Compound	System	Method	Remark	Median lowest-site insertion energy E_ins (5 cells, free-gas reference, negative = bound) [eV]
densified SiO₂ glass	one Kr atom	PBE0-D3(BJ) on r2SCAN+rVV10 geometries	not checked against measurements; the glass is a bond-switching model	0.29